Calculated properties

We ran MACE-MPA-0 (machine-learned potential) on CuMgO2 (P-6m2) (ordering with P3m1 symmetry, 50% of pairs unlike) and found that its total energy minus that of the P3m1 configuration in which 25% of pairs are unlike is -48.95 meV atom⁻¹.
We ran PBE0 on InScN2 (P3m1) (P3m1 order with 12% unlike pairs) (remark: doubtful: it includes the strain energy of another functional's geometry) and found that its total energy minus that of the P3m1 configuration in which 25% of pairs are unlike is -10.35 meV atom⁻¹.
When PtSSe (P$\bar{3}$m1) (P$\bar{3}$m1 configuration, 25% heteroatomic pairs) is calculated with PBE+D3(BJ), the total energy minus that of the P3m1 configuration in which 25% of pairs are unlike is 3.901 meV atom⁻¹.
We ran r²SCAN on ordered Cd$_{0.5}$Zn$_{0.5}$S (P3m1) (P3m1 configuration, 12% heteroatomic pairs) and found that its total energy minus that of the P3m1 configuration in which 25% of pairs are unlike is 0.046 meV atom⁻¹.
When ordered Hg$_{0.5}$Zn$_{0.5}$Se (P3m1) (P3m1 configuration, 38% heteroatomic pairs) is calculated with HSE (remark: doubtful: it includes the strain energy of another functional's geometry), the total energy minus that of the P3m1 configuration in which 25% of pairs are unlike is 0.367 meV atom⁻¹.
When ordered PtS$_{0.75}$Se$_{1.25}$ (P3m1) (P3m1 configuration, 12% heteroatomic pairs) is calculated with optB88-vdW (remark: doubtful: it includes the strain energy of another functional's geometry), the total energy minus that of the P3m1 configuration in which 25% of pairs are unlike is 0.926 meV atom⁻¹.
We ran LDA on In$_{4}$TeSe$_{2}$S (P3m1) (P3m1 configuration, 12% heteroatomic pairs) (remark: doubtful: it includes the strain energy of another functional's geometry) and found that its total energy minus that of the P3m1 configuration in which 25% of pairs are unlike is 0.233 meV atom⁻¹.
We ran PET-MAD-S 1.6 (machine-learned potential) on ordered Ga$_{0.625}$Al$_{0.375}$As (P3m1) (P3m1 configuration, 12% heteroatomic pairs) and found that its total energy minus that of the P3m1 configuration in which 25% of pairs are unlike is -0.369 meV atom⁻¹.
When Ga$_{4}$Te$_{2}$SeS (P3m1) (P3m1 configuration, 0% heteroatomic pairs) is calculated with PBE+D3(BJ), the total energy minus that of the P3m1 configuration in which 25% of pairs are unlike is -0.413 meV atom⁻¹.
When ordered TiS$_{1.25}$Se$_{0.75}$ (P3m1) (P3m1 configuration, 30% heteroatomic pairs) is calculated with PET-MAD-S 1.6 (machine-learned potential) (remark: doubtful: it includes the strain energy of another functional's geometry), the total energy minus that of the P3m1 configuration in which 25% of pairs are unlike is -5.433 meV atom⁻¹.
We ran MACE-MPA-0 (machine-learned potential) on ordered Mg$_{0.375}$Zn$_{0.625}$O (P3m1) (P3m1 configuration, 38% heteroatomic pairs) and found that its total energy minus that of the P3m1 configuration in which 25% of pairs are unlike is -2.204 meV atom⁻¹.
When HfSSe (P3m1) (P3m1 configuration, 50% heteroatomic pairs) is calculated with LDA (remark: doubtful: it includes the strain energy of another functional's geometry), the total energy minus that of the P3m1 configuration in which 25% of pairs are unlike is -2.492 meV atom⁻¹.
We ran r²SCAN on Ga$_{4}$TeSe$_{2}$S (P3m1) (P3m1 configuration, 12% heteroatomic pairs) (remark: doubtful: it includes the strain energy of another functional's geometry) and found that its total energy minus that of the P3m1 configuration in which 25% of pairs are unlike is -0.153 meV atom⁻¹.
We ran MACE-MPA-0+D3(BJ) (machine-learned potential) on MgZnO2 (P3m1) (P3m1 order with 50% unlike pairs) and found that its total energy minus that of the P3m1 configuration in which 25% of pairs are unlike is -4.217 meV atom⁻¹.
We ran GGA-PBEsol on In$_{3}$GaAl$_{2}$N$_{6}$ (P3m1) (P3m1 configuration, 0% heteroatomic pairs) and found that its total energy minus that of the P3m1 configuration in which 25% of pairs are unlike is -2.331 meV atom⁻¹.
We ran HSE on ordered Sn$_{0.5}$Si$_{0.5}$C (P6$_{3}$mc) (P3m1 configuration, 50% heteroatomic pairs) (remark: doubtful: it includes the strain energy of another functional's geometry) and found that its total energy minus that of the P3m1 configuration in which 25% of pairs are unlike is -10.76 meV atom⁻¹.
When TiSiC$_{2}$ (P3m1) (P3m1 configuration, 12% heteroatomic pairs) is calculated with WC (remark: doubtful: it includes the strain energy of another functional's geometry), the total energy minus that of the P3m1 configuration in which 25% of pairs are unlike is -29.46 meV atom⁻¹.
We ran PET-MAD-S 1.6 (machine-learned potential) on ordered ZnS$_{0.5}$Te$_{0.5}$ (P3m1) (P3m1 configuration, 12% heteroatomic pairs) and found that its total energy minus that of the P3m1 configuration in which 25% of pairs are unlike is -3.104 meV atom⁻¹.
When In$_{4}$Te$_{2}$SeS (P3m1) (P3m1 configuration, 0% heteroatomic pairs) is calculated with PET-OMAD-S+D3(BJ) (machine-learned potential), the total energy minus that of the P3m1 configuration in which 25% of pairs are unlike is -1.012 meV atom⁻¹.